substitutional nitrogen impurity on a host site 4.6 Å below the stepped (211) face of iridium, N moves off-site on relaxation by rev-vdW-DF2 (remark: this method missed its lab check on pure metals) -> formation energy of substitutional N at the Ir site relative to NH₃(g) − 3/2 H₂(g) and Ir(s) 4.52 eV
amorphous In-Zn mixed oxide with a molar In-to-Zn ratio of 2:1, H atom (neighbours Zn at 1.80 Å (which has 4 O), In at 2.29 Å (5 O), In at 2.41 Å (4 O); nearest O at 2.33 and 2.47 Å) with the most spin in its sphere at an O vacancy holding two H (charge +1; as two H on metals; the missing O was bonded to 3 In and 1 Zn; nearest metals In at 2.2 Å, In at 2.2 Å, In at 2.5 Å, Zn at 2.6 Å and In at 3.3 Å) by HSE06 on r2SCAN geometries (remark: a learned potential made the glass; the structure isn't a minimum in HSE06; this form is never the stable one in HSE06) -> ¹H isotropic hyperfine coupling constant 904 MHz, smallest-magnitude principal value of the ¹H hyperfine tensor 902 MHz, middle eigenvalue of the ¹H hyperfine matrix (ordered by magnitude) 905 MHz, principal value of A(¹H) with the largest magnitude 906 MHz